Calculated properties

Calculations on a (10-11) film of FeSn (about 8 Å thick, with Ge for the outermost Sn) with DFT-PBEsol yield an average nearest-neighbor distance ⟨dNN⟩ of 2.485 Å, a thickness d from the bottommost to the topmost atom of 8.041 Å and a separation between a replacement atom and the closest atom in the rest of the thin film of 2.367 Å.

Calculations on a neutral nickel monovacancy in NiSe (P-3m1) (supercell of 36 atoms, under nickel-rich conditions) with MS1 (remark: doubtful: it includes the strain energy of another functional's geometry) yield a defect formation enthalpy ΔHf of 0.94 eV.